Simulation summary

DLPNO-CCSD(T)/CBS//B3LYP-D4 plus ωB97M-V/SMD solvation with no outer waters run on aqueous ligand substitution [SbF(OH)3]⁻ + HF → [SbF2(OH)2]⁻ + H2O (remark: not checked against measurements, and ωB97M-V/SMD's mean absolute error on binding constants is 8.1 log units) finished: common logarithm of the reaction equilibrium constant at 25 °C = 9.5
r²SCAN-D4/SMD//B3LYP-D4 with no outer waters run on [TiOF3(OH)]2- + HF = [TiOF4]2- + H2O (aqueous) (remark: not checked against measurements, and ωB97M-V/SMD's mean absolute error on binding constants is 8.1 log units) finished: common logarithm of the reaction equilibrium constant at 25 °C = 11.5
ωB97M-V/C-PCM//B3LYP-D4 with no outer waters run on aqueous equilibrium [TeO(OH)5]⁻ + C2H2O4 ⇌ [TeO(C2O4)(OH)3]⁻ + 2 H2O, ligand, in any protonation state: oxalate (remark: not checked against measurements, and ωB97M-V/SMD's mean absolute error on binding constants is 8.1 log units) finished: common logarithm of the reaction equilibrium constant at 25 °C = 7.2
LC-ωPBE-D3(BJ)/SMD//B3LYP-D4 with no outer waters run on aqueous speciation reaction [As(OH)3] + C2H5NO2 = [As(C2H4NO2)(OH)2] + H2O, ligand, in any protonation state: glycinate (remark: not checked against measurements, and ωB97M-V/SMD's mean absolute error on binding constants is 8.1 log units) finished: common logarithm of the reaction equilibrium constant at 25 °C = -6.7
ωB97M-V/SMD//B3LYP-D4 with 12 explicit outer waters plus a DLPNO-CCSD(T) correction found without them run on aqueous speciation reaction [Hf(OH)4(H2O)2] + H4SiO4 = [Hf(H3SiO4)(OH)3(H2O)2] + H2O, ligand, in any protonation state: silicate (remark: not checked against measurements, and ωB97M-V/SMD's mean absolute error on binding constants is 1.8 log units) finished: common logarithm of the reaction equilibrium constant at 25 °C = 4.0
ωB97M-V/SMD//B3LYP-D4 with 12 explicit outer waters plus a DLPNO-CCSD(T) correction found without them run on the aqueous equilibrium [Hf(OH)6]²⁻ + C6H6O2 ⇌ [Hf(C6H4O2)(OH)4]²⁻ + 2 H2O, ligand, in any protonation state: catecholate (remark: not checked against measurements, and ωB97M-V/SMD's mean absolute error on binding constants is 1.8 log units; a structure keeps a stray imaginary mode) finished: common logarithm of the reaction equilibrium constant at 25 °C = 10.5
LC-ωPBE-D3(BJ)/SMD//B3LYP-D4 with no outer waters run on the aqueous equilibrium [Si(C2H3O2)(OH)3] + C2H4O2 ⇌ [Si(C2H3O2)2(OH)2] + H2O, ligand, in any protonation state: acetate (remark: not checked against measurements, and ωB97M-V/SMD's mean absolute error on binding constants is 8.1 log units) finished: common logarithm of the reaction equilibrium constant at 25 °C = -5.0
r²SCAN-D4/SMD//B3LYP-D4 with 12 explicit outer waters run on the aqueous equilibrium [SbCl2(OH)2]⁻ + Cl⁻ + H⁺ ⇌ [SbCl3(OH)]⁻ + H2O (remark: not checked against measurements, and ωB97M-V/SMD's mean absolute error on binding constants is 1.8 log units) finished: common logarithm of the reaction equilibrium constant at 25 °C = -0.1
r²SCAN-D4/SMD//B3LYP-D4 with 12 explicit outer waters run on aqueous ligand substitution [Ge(OH)5]⁻ + C2H5NO2 → [Ge(C2H4NO2)(OH)4]⁻ + H2O, ligand, in any protonation state: glycinate (remark: not checked against measurements, and ωB97M-V/SMD's mean absolute error on binding constants is 1.8 log units) finished: common logarithm of the reaction equilibrium constant at 25 °C = 4.6
ωB97M-V/SMD//B3LYP-D4 with 12 explicit outer waters run on aqueous ligand substitution [MoO2F2(OH)(H2O)]⁻ + HF → [MoO2F3(H2O)]⁻ + H2O (remark: not checked against measurements, and ωB97M-V/SMD's mean absolute error on binding constants is 1.8 log units) finished: common logarithm of the reaction equilibrium constant at 25 °C = 5.6, standard Gibbs free energy change for the reaction at 25 °C = -31.7 kJ/mol
PBE0-D3(BJ)/SMD//B3LYP-D4 with 12 explicit outer waters run on [MoOF5(OH)]2- + HF = [MoOF6]2- + H2O (aqueous) (remark: not checked against measurements, and ωB97M-V/SMD's mean absolute error on binding constants is 1.8 log units) finished: common logarithm of the reaction equilibrium constant at 25 °C = 4.0
r²SCAN-D4/SMD//B3LYP-D4 with no outer waters run on aqueous speciation reaction [Si(OH)4] + H4SiO4 = [Si(H3SiO4)(OH)3] + H2O, ligand, in any protonation state: silicate (remark: not checked against measurements, and ωB97M-V/SMD's mean absolute error on binding constants is 8.1 log units) finished: common logarithm of the reaction equilibrium constant at 25 °C = 0.5
DLPNO-CCSD(T)/CBS//B3LYP-D4 plus ωB97M-V/SMD solvation with no outer waters run on the aqueous equilibrium [Ti(OH)4(H2O)2] + C2H4O2 ⇌ [Ti(C2H3O2)(OH)3(H2O)] + 2 H2O, ligand, in any protonation state: acetate (remark: not checked against measurements, and ωB97M-V/SMD's mean absolute error on binding constants is 8.1 log units) finished: common logarithm of the reaction equilibrium constant at 25 °C = 6.9
r²SCAN-D4/SMD//B3LYP-D4 with 12 explicit outer waters run on aqueous equilibrium [Hf(OH)4(H2O)2] + NO3⁻ + H⁺ ⇌ [Hf(NO3)(OH)3(H2O)3], ligand, in any protonation state: nitrate (remark: not checked against measurements, and ωB97M-V/SMD's mean absolute error on binding constants is 1.8 log units) finished: common logarithm of the reaction equilibrium constant at 25 °C = 3.3
r²SCAN-D4/SMD//B3LYP-D4 with 12 explicit outer waters run on reaction of [WO2(OH)2(H2O)2] with C4H6O5 in water to give [WO(C4H4O5)(OH)2] and 3 H2O, ligand, in any protonation state: L-malate (remark: not checked against measurements, and ωB97M-V/SMD's mean absolute error on binding constants is 1.8 log units) finished: common logarithm of the reaction equilibrium constant at 25 °C = 5.4
ωB97M-V/SMD//B3LYP-D4 with 12 explicit outer waters run on reaction of [Ti(OH)4(H2O)2] with C3H7NO2 in water to give [Ti(C3H6NO2)(OH)3(H2O)] and 2 H2O, ligand, in any protonation state: L-alaninate (remark: not checked against measurements, and ωB97M-V/SMD's mean absolute error on binding constants is 1.8 log units) finished: common logarithm of the reaction equilibrium constant at 25 °C = 5.6, standard Gibbs free energy change for the reaction at 25 °C = -32.2 kJ/mol